{"formula": "magnesium-doped wurtzite ZnO (66.7% of cation sites)", "case": "(0001) film with εxx = εyy = -1% in the film plane, one Mg32Zn16O48 SQS supercell, all dipoles reversed together via the layered hexagonal structure", "xc": "r2SCAN+rVV10", "volume per cation at the transition state [Å^3]": 20.44, "c/a ratio in the transition-state geometry": 1.408, "theoretical band gap (at the transition state) [eV]": 3.22}